Relaxed structures from a DFT study of O2 adsorbed on Ir(111) precovered with 1.2 (Cp) per nm²

They can include metastable forms and reference structures, such as a clean host or a free molecule. Learned potentials proposed many of the starting structures, and made any amorphous part.

A slab (C10H10Ir150O2), relaxed in rev-vdW-DF2 with the first 100 atoms held:
172
Lattice="13.643 0 0 -6.8215 11.8152 0 0 0 27.5" pbc="T T F"
Ir 1.364 0.788 6
Ir 4.093 0.788 6
Ir 6.821 0.788 6
Ir 9.55 0.788 6
Ir 12.279 0.788 6
Ir 0 3.151 6
Ir 2.729 3.151 6
Ir 5.457 3.151 6
Ir 8.186 3.151 6
Ir 10.914 3.151 6
Ir -1.364 5.514 6
Ir 1.364 5.514 6
Ir 4.093 5.514 6
Ir 6.822 5.514 6
Ir 9.55 5.514 6
Ir -2.729 7.877 6
Ir 0 7.877 6
Ir 2.729 7.877 6
Ir 5.457 7.877 6
Ir 8.186 7.877 6
Ir -4.093 10.24 6
Ir -1.364 10.24 6
Ir 1.364 10.24 6
Ir 4.093 10.24 6
Ir 6.822 10.24 6
Ir 0 0 8.228
Ir 2.729 0 8.228
Ir 5.457 0 8.228
Ir 8.186 0 8.228
Ir 10.914 0 8.228
Ir -1.364 2.363 8.228
Ir 1.364 2.363 8.228
Ir 4.093 2.363 8.228
Ir 6.822 2.363 8.228
Ir 9.55 2.363 8.228
Ir -2.729 4.726 8.228
Ir 0 4.726 8.228
Ir 2.729 4.726 8.228
Ir 5.457 4.726 8.228
Ir 8.186 4.726 8.228
Ir -4.093 7.089 8.228
Ir -1.364 7.089 8.228
Ir 1.364 7.089 8.228
Ir 4.093 7.089 8.228
Ir 6.821 7.089 8.228
Ir -5.457 9.452 8.228
Ir -2.729 9.452 8.228
Ir 0 9.452 8.228
Ir 2.729 9.452 8.228
Ir 5.457 9.452 8.228
Ir 0 1.575 10.456
Ir 2.729 1.575 10.456
Ir 5.457 1.575 10.456
Ir 8.186 1.575 10.456
Ir 10.914 1.575 10.456
Ir -1.364 3.938 10.456
Ir 1.364 3.938 10.456
Ir 4.093 3.938 10.456
Ir 6.822 3.938 10.456
Ir 9.55 3.938 10.456
Ir -2.729 6.301 10.456
Ir 0 6.301 10.456
Ir 2.729 6.301 10.456
Ir 5.457 6.301 10.456
Ir 8.186 6.301 10.456
Ir -4.093 8.665 10.456
Ir -1.364 8.665 10.456
Ir 1.364 8.665 10.456
Ir 4.093 8.665 10.456
Ir 6.821 8.665 10.456
Ir -5.457 11.027 10.456
Ir -2.729 11.027 10.456
Ir 0 11.027 10.456
Ir 2.729 11.027 10.456
Ir 5.457 11.027 10.456
Ir 1.364 0.788 12.684
Ir 4.093 0.788 12.684
Ir 6.821 0.788 12.684
Ir 9.55 0.788 12.684
Ir 12.279 0.788 12.684
Ir 0 3.151 12.684
Ir 2.729 3.151 12.684
Ir 5.457 3.151 12.684
Ir 8.186 3.151 12.684
Ir 10.914 3.151 12.684
Ir -1.364 5.514 12.684
Ir 1.364 5.514 12.684
Ir 4.093 5.514 12.684
Ir 6.822 5.514 12.684
Ir 9.55 5.514 12.684
Ir -2.729 7.877 12.684
Ir 0 7.877 12.684
Ir 2.729 7.877 12.684
Ir 5.457 7.877 12.684
Ir 8.186 7.877 12.684
Ir -4.093 10.24 12.684
Ir -1.364 10.24 12.684
Ir 1.364 10.24 12.684
Ir 4.093 10.24 12.684
Ir 6.822 10.24 12.684
Ir 0.013 0.001 14.915
Ir 5.448 0.001 14.892
Ir -1.356 2.372 14.89
Ir 1.37 2.377 14.911
Ir 4.091 2.366 14.888
Ir 6.843 2.352 14.926
Ir 9.534 2.351 14.917
Ir -2.718 4.721 14.902
Ir 0.005 4.73 14.915
Ir 2.714 4.721 14.909
Ir 5.458 4.727 14.895
Ir 8.192 4.729 14.899
Ir -4.087 7.104 14.918
Ir -1.351 7.081 14.915
Ir 1.356 7.079 14.905
Ir 4.091 7.093 14.899
Ir 6.83 7.1 14.9
Ir -2.746 9.443 14.909
Ir 0.001 9.438 14.885
Ir -5.453 9.454 14.917
Ir 2.731 9.471 14.931
Ir 5.468 9.455 14.903
Ir -4.111 11.805 14.91
Ir 1.364 11.811 14.88
Ir 4.076 11.801 14.925
Ir 2.767 6.325 17.049
Ir -0.046 10.999 17.044
Ir 0.003 1.565 17.053
Ir 2.758 1.591 17.071
Ir 5.458 1.579 17.073
Ir 10.957 1.607 17.051
Ir 4.119 3.928 17.071
Ir 6.817 3.948 17.081
Ir 9.549 3.945 17.078
Ir -2.746 6.303 17.055
Ir 5.452 6.293 17.082
Ir 8.184 6.262 17.062
Ir 6.793 8.647 17.147
Ir -1.345 8.676 17.069
Ir 1.361 8.689 17.076
Ir 4.093 8.657 17.076
Ir 5.44 11.04 17.06
Ir -2.696 11.056 17.054
Ir 8.201 1.57 17.186
Ir -1.382 3.931 17.157
Ir 2.728 11.059 17.193
Ir 1.392 3.926 17.27
Ir -0.001 6.336 17.268
Ir -4.079 8.643 17.27
Ir -5.464 11.054 17.266
O 8.523 1.021 19.063
O 2.374 11.594 19.067
C -0.866 4.233 19.201
C 7.295 8.943 19.197
C 0.512 3.658 19.278
C 1.48 4.719 19.314
C -0.665 5.714 19.279
C 0.74 6.012 19.314
C 8.672 8.368 19.277
C -4.004 9.431 19.314
C 7.491 10.422 19.275
C -4.747 10.723 19.312
H 0.692 2.66 19.68
H 2.476 4.63 19.749
H -1.433 6.374 19.683
H 1.167 6.917 19.747
H 8.849 7.368 19.674
H 6.716 11.079 19.674
H -1.64 3.789 19.839
H 6.517 8.497 19.829
H -3.01 9.347 19.754
H -4.32 11.625 19.752

A slab (C10H10Ir150O2), relaxed in rev-vdW-DF2 with the first 100 atoms held:
172
Lattice="13.643 0 0 -6.8215 11.8152 0 0 0 27.5" pbc="T T F"
Ir 1.364 0.788 6
Ir 4.093 0.788 6
Ir 6.821 0.788 6
Ir 9.55 0.788 6
Ir 12.279 0.788 6
Ir 0 3.151 6
Ir 2.729 3.151 6
Ir 5.457 3.151 6
Ir 8.186 3.151 6
Ir 10.914 3.151 6
Ir -1.364 5.514 6
Ir 1.364 5.514 6
Ir 4.093 5.514 6
Ir 6.822 5.514 6
Ir 9.55 5.514 6
Ir -2.729 7.877 6
Ir 0 7.877 6
Ir 2.729 7.877 6
Ir 5.457 7.877 6
Ir 8.186 7.877 6
Ir -4.093 10.24 6
Ir -1.364 10.24 6
Ir 1.364 10.24 6
Ir 4.093 10.24 6
Ir 6.822 10.24 6
Ir 0 0 8.228
Ir 2.729 0 8.228
Ir 5.457 0 8.228
Ir 8.186 0 8.228
Ir 10.914 0 8.228
Ir -1.364 2.363 8.228
Ir 1.364 2.363 8.228
Ir 4.093 2.363 8.228
Ir 6.822 2.363 8.228
Ir 9.55 2.363 8.228
Ir -2.729 4.726 8.228
Ir 0 4.726 8.228
Ir 2.729 4.726 8.228
Ir 5.457 4.726 8.228
Ir 8.186 4.726 8.228
Ir -4.093 7.089 8.228
Ir -1.364 7.089 8.228
Ir 1.364 7.089 8.228
Ir 4.093 7.089 8.228
Ir 6.821 7.089 8.228
Ir -5.457 9.452 8.228
Ir -2.729 9.452 8.228
Ir 0 9.452 8.228
Ir 2.729 9.452 8.228
Ir 5.457 9.452 8.228
Ir 0 1.575 10.456
Ir 2.729 1.575 10.456
Ir 5.457 1.575 10.456
Ir 8.186 1.575 10.456
Ir 10.914 1.575 10.456
Ir -1.364 3.938 10.456
Ir 1.364 3.938 10.456
Ir 4.093 3.938 10.456
Ir 6.822 3.938 10.456
Ir 9.55 3.938 10.456
Ir -2.729 6.301 10.456
Ir 0 6.301 10.456
Ir 2.729 6.301 10.456
Ir 5.457 6.301 10.456
Ir 8.186 6.301 10.456
Ir -4.093 8.665 10.456
Ir -1.364 8.665 10.456
Ir 1.364 8.665 10.456
Ir 4.093 8.665 10.456
Ir 6.821 8.665 10.456
Ir -5.457 11.027 10.456
Ir -2.729 11.027 10.456
Ir 0 11.027 10.456
Ir 2.729 11.027 10.456
Ir 5.457 11.027 10.456
Ir 1.364 0.788 12.684
Ir 4.093 0.788 12.684
Ir 6.821 0.788 12.684
Ir 9.55 0.788 12.684
Ir 12.279 0.788 12.684
Ir 0 3.151 12.684
Ir 2.729 3.151 12.684
Ir 5.457 3.151 12.684
Ir 8.186 3.151 12.684
Ir 10.914 3.151 12.684
Ir -1.364 5.514 12.684
Ir 1.364 5.514 12.684
Ir 4.093 5.514 12.684
Ir 6.822 5.514 12.684
Ir 9.55 5.514 12.684
Ir -2.729 7.877 12.684
Ir 0 7.877 12.684
Ir 2.729 7.877 12.684
Ir 5.457 7.877 12.684
Ir 8.186 7.877 12.684
Ir -4.093 10.24 12.684
Ir -1.364 10.24 12.684
Ir 1.364 10.24 12.684
Ir 4.093 10.24 12.684
Ir 6.822 10.24 12.684
Ir 2.713 -0.001 14.882
Ir 13.631 0 14.896
Ir -1.353 2.361 14.884
Ir 6.815 2.364 14.879
Ir 9.554 2.361 14.891
Ir -2.722 4.726 14.892
Ir 0.018 4.713 14.918
Ir 2.731 4.724 14.922
Ir 5.441 4.719 14.911
Ir 8.183 4.728 14.892
Ir -4.093 7.09 14.882
Ir -1.36 7.088 14.897
Ir 1.378 7.082 14.904
Ir 4.095 7.09 14.923
Ir 6.816 7.105 14.921
Ir 2.742 9.445 14.905
Ir 8.172 9.437 14.893
Ir -2.734 9.476 14.925
Ir 0.005 9.451 14.894
Ir 5.459 9.452 14.914
Ir -1.392 11.805 14.926
Ir 1.365 11.814 14.893
Ir 4.112 11.807 14.919
Ir 1.382 2.37 14.953
Ir 4.066 2.377 14.958
Ir 5.497 6.277 17.046
Ir -5.481 10.998 17.008
Ir 2.748 1.5 17.139
Ir -0.035 1.596 17.07
Ir 5.529 1.596 17.06
Ir 8.194 1.581 17.074
Ir 10.908 1.6 17.076
Ir -1.388 3.931 17.076
Ir 6.849 3.926 17.073
Ir 9.553 3.942 17.084
Ir -2.733 6.299 17.076
Ir -0.037 6.323 17.057
Ir 2.708 6.331 17.126
Ir 8.213 6.287 17.075
Ir -4.077 8.636 17.064
Ir -1.358 8.65 17.077
Ir 1.347 8.68 17.074
Ir 0.013 11.027 17.08
Ir 2.691 11.046 17.055
Ir 4.074 8.675 17.153
Ir -2.713 11.023 17.176
Ir 1.339 3.937 17.286
Ir 4.117 3.939 17.279
Ir 6.843 8.633 17.28
Ir 5.443 11.069 17.27
O 2.929 0.872 19.035
O -3.122 11.491 19.049
C 2.687 5.852 19.191
C 4.607 8.98 19.201
C 2.011 3.567 19.343
C 3.502 3.611 19.343
C 1.529 4.915 19.287
C 3.896 4.986 19.284
C 5.989 8.406 19.281
C 6.955 9.473 19.311
C 4.806 10.462 19.277
C 6.211 10.761 19.31
H 0.561 5.236 19.675
H 4.852 5.352 19.661
H 6.183 7.421 19.708
H 7.953 9.39 19.743
H 4.038 11.12 19.685
H 6.641 11.667 19.739
H 1.469 2.734 19.79
H 4.093 2.817 19.796
H 2.649 6.764 19.795
H 3.84 8.553 19.857

A slab (C10H10Ir150O2), relaxed in rev-vdW-DF2 with the first 100 atoms held:
172
Lattice="13.643 0 0 -6.8215 11.8152 0 0 0 27.5" pbc="T T F"
Ir 1.364 0.788 6
Ir 4.093 0.788 6
Ir 6.821 0.788 6
Ir 9.55 0.788 6
Ir 12.279 0.788 6
Ir 0 3.151 6
Ir 2.729 3.151 6
Ir 5.457 3.151 6
Ir 8.186 3.151 6
Ir 10.914 3.151 6
Ir -1.364 5.514 6
Ir 1.364 5.514 6
Ir 4.093 5.514 6
Ir 6.822 5.514 6
Ir 9.55 5.514 6
Ir -2.729 7.877 6
Ir 0 7.877 6
Ir 2.729 7.877 6
Ir 5.457 7.877 6
Ir 8.186 7.877 6
Ir -4.093 10.24 6
Ir -1.364 10.24 6
Ir 1.364 10.24 6
Ir 4.093 10.24 6
Ir 6.822 10.24 6
Ir 0 0 8.228
Ir 2.729 0 8.228
Ir 5.457 0 8.228
Ir 8.186 0 8.228
Ir 10.914 0 8.228
Ir -1.364 2.363 8.228
Ir 1.364 2.363 8.228
Ir 4.093 2.363 8.228
Ir 6.822 2.363 8.228
Ir 9.55 2.363 8.228
Ir -2.729 4.726 8.228
Ir 0 4.726 8.228
Ir 2.729 4.726 8.228
Ir 5.457 4.726 8.228
Ir 8.186 4.726 8.228
Ir -4.093 7.089 8.228
Ir -1.364 7.089 8.228
Ir 1.364 7.089 8.228
Ir 4.093 7.089 8.228
Ir 6.821 7.089 8.228
Ir -5.457 9.452 8.228
Ir -2.729 9.452 8.228
Ir 0 9.452 8.228
Ir 2.729 9.452 8.228
Ir 5.457 9.452 8.228
Ir 0 1.575 10.456
Ir 2.729 1.575 10.456
Ir 5.457 1.575 10.456
Ir 8.186 1.575 10.456
Ir 10.914 1.575 10.456
Ir -1.364 3.938 10.456
Ir 1.364 3.938 10.456
Ir 4.093 3.938 10.456
Ir 6.822 3.938 10.456
Ir 9.55 3.938 10.456
Ir -2.729 6.301 10.456
Ir 0 6.301 10.456
Ir 2.729 6.301 10.456
Ir 5.457 6.301 10.456
Ir 8.186 6.301 10.456
Ir -4.093 8.665 10.456
Ir -1.364 8.665 10.456
Ir 1.364 8.665 10.456
Ir 4.093 8.665 10.456
Ir 6.821 8.665 10.456
Ir -5.457 11.027 10.456
Ir -2.729 11.027 10.456
Ir 0 11.027 10.456
Ir 2.729 11.027 10.456
Ir 5.457 11.027 10.456
Ir 1.364 0.788 12.684
Ir 4.093 0.788 12.684
Ir 6.821 0.788 12.684
Ir 9.55 0.788 12.684
Ir 12.279 0.788 12.684
Ir 0 3.151 12.684
Ir 2.729 3.151 12.684
Ir 5.457 3.151 12.684
Ir 8.186 3.151 12.684
Ir 10.914 3.151 12.684
Ir -1.364 5.514 12.684
Ir 1.364 5.514 12.684
Ir 4.093 5.514 12.684
Ir 6.822 5.514 12.684
Ir 9.55 5.514 12.684
Ir -2.729 7.877 12.684
Ir 0 7.877 12.684
Ir 2.729 7.877 12.684
Ir 5.457 7.877 12.684
Ir 8.186 7.877 12.684
Ir -4.093 10.24 12.684
Ir -1.364 10.24 12.684
Ir 1.364 10.24 12.684
Ir 4.093 10.24 12.684
Ir 6.822 10.24 12.684
Ir 2.721 0.003 14.888
Ir 5.46 0.003 14.888
Ir 10.916 0.01 14.914
Ir 13.637 0.006 14.902
Ir 1.354 2.363 14.902
Ir 4.088 2.372 14.894
Ir 6.822 2.367 14.893
Ir 9.569 2.353 14.907
Ir 12.276 2.362 14.915
Ir -2.714 4.715 14.927
Ir -0.01 4.72 14.916
Ir 2.722 4.743 14.919
Ir 5.451 4.74 14.899
Ir 8.189 4.723 14.896
Ir -4.088 7.079 14.903
Ir -1.369 7.073 14.905
Ir 1.379 7.083 14.912
Ir 4.087 7.093 14.918
Ir 6.811 7.092 14.9
Ir -5.439 9.435 14.933
Ir -2.728 9.447 14.882
Ir -0.019 9.431 14.935
Ir 2.742 9.443 14.912
Ir 5.446 9.45 14.917
Ir 1.372 11.812 14.89
Ir 9.506 3.951 17.047
Ir 2.737 1.573 17.074
Ir 5.46 1.583 17.082
Ir 8.159 1.567 17.075
Ir 1.379 3.942 17.061
Ir 4.095 3.9 17.057
Ir 6.822 3.932 17.073
Ir -2.745 6.297 17.114
Ir 0.01 6.308 17.064
Ir 8.161 6.286 17.065
Ir -4.085 8.713 17.143
Ir -1.377 8.717 17.136
Ir 1.324 8.686 17.057
Ir 6.857 8.681 17.062
Ir -5.449 11.038 17.072
Ir -0.001 11.048 17.075
Ir 2.704 11.041 17.072
Ir 5.46 11.016 17.059
Ir -2.726 11.079 17.067
Ir 0.028 1.556 17.159
Ir 5.483 6.284 17.152
Ir 10.888 1.558 17.27
Ir -1.356 3.964 17.258
Ir 2.711 6.288 17.275
Ir 4.099 8.69 17.273
O -2.723 8.386 18.789
O -2.722 6.926 19.006
C -0.495 1.852 19.201
C 4.977 6.574 19.199
C 11.76 1.299 19.279
C 10.811 2.378 19.312
C -0.671 3.333 19.275
C -2.07 3.659 19.307
C 3.594 6.009 19.279
C 2.636 7.08 19.322
C 4.792 8.054 19.279
C 3.39 8.367 19.32
H 11.563 0.308 19.69
H 9.815 2.306 19.748
H 0.109 3.985 19.671
H -2.476 4.579 19.731
H 3.41 5.011 19.679
H 5.573 8.705 19.675
H 0.273 1.395 19.837
H 5.75 6.12 19.83
H 1.642 7.004 19.763
H 2.971 9.272 19.762

A slab (C10H10Ir150O2), relaxed in rev-vdW-DF2 with the first 100 atoms held:
172
Lattice="13.643 0 0 -6.8215 11.8152 0 0 0 27.5" pbc="T T F"
Ir 1.364 0.788 6
Ir 4.093 0.788 6
Ir 6.821 0.788 6
Ir 9.55 0.788 6
Ir 12.279 0.788 6
Ir 0 3.151 6
Ir 2.729 3.151 6
Ir 5.457 3.151 6
Ir 8.186 3.151 6
Ir 10.914 3.151 6
Ir -1.364 5.514 6
Ir 1.364 5.514 6
Ir 4.093 5.514 6
Ir 6.822 5.514 6
Ir 9.55 5.514 6
Ir -2.729 7.877 6
Ir 0 7.877 6
Ir 2.729 7.877 6
Ir 5.457 7.877 6
Ir 8.186 7.877 6
Ir -4.093 10.24 6
Ir -1.364 10.24 6
Ir 1.364 10.24 6
Ir 4.093 10.24 6
Ir 6.822 10.24 6
Ir 0 0 8.228
Ir 2.729 0 8.228
Ir 5.457 0 8.228
Ir 8.186 0 8.228
Ir 10.914 0 8.228
Ir -1.364 2.363 8.228
Ir 1.364 2.363 8.228
Ir 4.093 2.363 8.228
Ir 6.822 2.363 8.228
Ir 9.55 2.363 8.228
Ir -2.729 4.726 8.228
Ir 0 4.726 8.228
Ir 2.729 4.726 8.228
Ir 5.457 4.726 8.228
Ir 8.186 4.726 8.228
Ir -4.093 7.089 8.228
Ir -1.364 7.089 8.228
Ir 1.364 7.089 8.228
Ir 4.093 7.089 8.228
Ir 6.821 7.089 8.228
Ir -5.457 9.452 8.228
Ir -2.729 9.452 8.228
Ir 0 9.452 8.228
Ir 2.729 9.452 8.228
Ir 5.457 9.452 8.228
Ir 0 1.575 10.456
Ir 2.729 1.575 10.456
Ir 5.457 1.575 10.456
Ir 8.186 1.575 10.456
Ir 10.914 1.575 10.456
Ir -1.364 3.938 10.456
Ir 1.364 3.938 10.456
Ir 4.093 3.938 10.456
Ir 6.822 3.938 10.456
Ir 9.55 3.938 10.456
Ir -2.729 6.301 10.456
Ir 0 6.301 10.456
Ir 2.729 6.301 10.456
Ir 5.457 6.301 10.456
Ir 8.186 6.301 10.456
Ir -4.093 8.665 10.456
Ir -1.364 8.665 10.456
Ir 1.364 8.665 10.456
Ir 4.093 8.665 10.456
Ir 6.821 8.665 10.456
Ir -5.457 11.027 10.456
Ir -2.729 11.027 10.456
Ir 0 11.027 10.456
Ir 2.729 11.027 10.456
Ir 5.457 11.027 10.456
Ir 1.364 0.788 12.684
Ir 4.093 0.788 12.684
Ir 6.821 0.788 12.684
Ir 9.55 0.788 12.684
Ir 12.279 0.788 12.684
Ir 0 3.151 12.684
Ir 2.729 3.151 12.684
Ir 5.457 3.151 12.684
Ir 8.186 3.151 12.684
Ir 10.914 3.151 12.684
Ir -1.364 5.514 12.684
Ir 1.364 5.514 12.684
Ir 4.093 5.514 12.684
Ir 6.822 5.514 12.684
Ir 9.55 5.514 12.684
Ir -2.729 7.877 12.684
Ir 0 7.877 12.684
Ir 2.729 7.877 12.684
Ir 5.457 7.877 12.684
Ir 8.186 7.877 12.684
Ir -4.093 10.24 12.684
Ir -1.364 10.24 12.684
Ir 1.364 10.24 12.684
Ir 4.093 10.24 12.684
Ir 6.822 10.24 12.684
Ir 5.447 0.004 14.892
Ir 6.834 2.35 14.923
Ir 9.527 2.347 14.917
Ir -1.355 2.362 14.88
Ir 1.374 2.376 14.905
Ir 4.091 2.381 14.905
Ir -2.729 4.724 14.893
Ir 0.02 4.715 14.914
Ir 2.733 4.723 14.916
Ir 5.444 4.713 14.918
Ir 8.184 4.73 14.9
Ir -4.097 7.105 14.906
Ir -1.365 7.085 14.892
Ir 1.376 7.079 14.9
Ir 4.094 7.084 14.904
Ir 6.82 7.103 14.914
Ir -2.745 9.438 14.907
Ir 0.002 9.441 14.888
Ir 5.469 9.439 14.921
Ir 8.182 9.448 14.914
Ir 2.731 9.466 14.929
Ir -6.816 11.809 14.903
Ir -4.102 11.812 14.906
Ir 1.362 11.807 14.884
Ir 4.075 11.797 14.925
Ir -0.051 10.99 17.049
Ir 2.738 1.548 17.052
Ir -0.015 1.576 17.067
Ir 5.474 1.562 17.067
Ir 10.969 1.614 17.05
Ir -1.38 3.936 17.074
Ir 6.841 3.935 17.075
Ir 9.558 3.951 17.085
Ir -2.716 6.288 17.069
Ir -0.031 6.323 17.056
Ir 2.727 6.332 17.148
Ir 5.472 6.305 17.062
Ir 8.193 6.261 17.053
Ir -1.349 8.65 17.074
Ir 1.354 8.67 17.077
Ir 4.081 8.663 17.077
Ir -2.701 11.048 17.056
Ir 5.44 11.045 17.062
Ir -5.46 11.057 17.148
Ir 8.206 1.567 17.185
Ir 2.724 11.056 17.188
Ir 1.336 3.938 17.261
Ir 4.121 3.93 17.274
Ir -4.066 8.656 17.266
Ir 6.795 8.662 17.272
O 8.529 1.018 19.062
O 2.375 11.589 19.062
C 2.73 5.742 19.197
C -5.45 10.469 19.196
C 1.975 3.47 19.312
C 3.465 3.462 19.317
C 1.541 4.839 19.271
C 3.911 4.828 19.28
C -4.707 8.192 19.315
C 7.446 8.195 19.319
C -4.265 9.559 19.274
C 7.006 9.562 19.28
H 1.393 2.657 19.747
H 0.584 5.183 19.666
H 4.867 5.16 19.685
H -4.134 7.372 19.748
H -3.307 9.898 19.669
H 6.051 9.905 19.682
H 4.035 2.643 19.756
H 2.73 6.636 19.832
H 6.876 7.377 19.76
H -5.448 11.358 19.837
